Computed values

* ZrTeSe₄ (C2/m, monoclinic), neutral Te vacancy, 36-atom supercell, elemental reference states: LDA (remark: doubtful: it includes the strain energy of another functional's geometry) defect formation energy 1.40 eV
* InAl₇PAs₇ (Cm, monoclinic), neutral In on the Al site (site 2 of 5), 32-atom supercell, elemental reference states: HSE06 (remark: doubtful: it includes the strain energy of another functional's geometry) defect formation energy 0.74 eV
* Na2MnSnSe4 (I-4), neutral Sn vacancy, 32-atom cell, from the pure elements: PBEsol defect formation energy 2.58 eV
* Zr₅Pb₃O (P6₃/mcm, hexagonal), neutral Zr vacancy (17-fold site), 36-atom supercell, elemental reference states: r2SCAN defect formation energy 1.16 eV
* Hf₂Nb₂WC₅ (R3m, rhombohedral), neutral O interstitial, 40-atom supercell, elemental reference states: PBEsol defect formation energy 2.04 eV
* Sc₃Ru₂Ni (P4/mmm, tetragonal), neutral Sc on the Ru site, 24-atom supercell, elemental reference states: r2SCAN defect formation energy 1.92 eV
* YAuGa₆ (P4/mmm, tetragonal), neutral C interstitial, 32-atom supercell, elemental reference states: r2SCAN+SOC defect formation energy 5.56 eV
* In6GaP4As3 (Cm), neutral Li interstitial, 28-atom cell, from the pure elements: r2SCAN defect formation energy 0.14 eV
* IrAgBi₂O₈ (P2/m, monoclinic), neutral Ir on the Bi site, 24-atom supercell, elemental reference states: vdW-DF2 defect formation energy 0.76 eV
* La₃FeGa₃Ge₂ (P31m, trigonal), neutral interstitial La, 27-atom supercell, elemental reference states: PBEsol (remark: doubtful: the cells may be in different spin or electronic states, so their differences needn't come from the stated change) defect formation energy 2.18 eV
* YAlSn₂ (P4/mmm, tetragonal), neutral H interstitial, 32-atom supercell, elemental reference states: r2SCAN (remark: doubtful) defect formation energy 0.83 eV
* Ga₆AlP₆As (R3m, rhombohedral), neutral Ga vacancy (site 3 of 6), 42-atom supercell, elemental reference states: r2SCAN+rVV10 defect formation energy 4.56 eV
* CdZn₇SeTe₇ (P1, triclinic), neutral interstitial Se, 32-atom supercell, elemental reference states: PET-OMat-S (machine-learned potential) defect formation energy 1.50 eV
* Pd7Au2 (P-31m), neutral Au-on-Pd antisite (next to 2 Au and 10 Pd), 27-atom cell, Au-rich: MACE-MPA-0 (machine-learned potential) defect formation energy -0.20 eV
* ordered Na₀.₇₅Li₀.₂₅I (Cmmm, orthorhombic), neutral Na vacancy (site 1 of 2), 32-atom supercell, elemental reference states: r2SCAN defect formation energy 3.94 eV
* TaNbSi₂P₂ (P4mm, tetragonal), neutral P vacancy (next to 1 Nb, 4 P and 4 Ta), 24-atom supercell, elemental reference states: HSE06 (remark: doubtful: it includes the strain energy of another functional's geometry) defect formation energy 2.74 eV